First-principles data

compound; case; method; remark; IR intensity per cell summed over both in-plane directions [km/mol]
(101)-oriented alpha-cristobalite SiO2 with 4.9 Q3 Si-OH surface sites per nm²; "band of the B-O stretch of O bonded to B and Si (mixed with the symmetric B-O stretch of OH bonded to B; one mode per cell) at the reacting site before the step B-O-H* + HfCl4 → B-O-HfCl3* + HCl (earlier: BCl3 binds at O-H and loses Cl as HCl, then H2O replaces the grafted group's Cl with OH, releasing HCl (twice)), cell covering 1.6 square nanometres"; DFT-PBEsol; "not checked against measurements; rough, from few k-points"; 330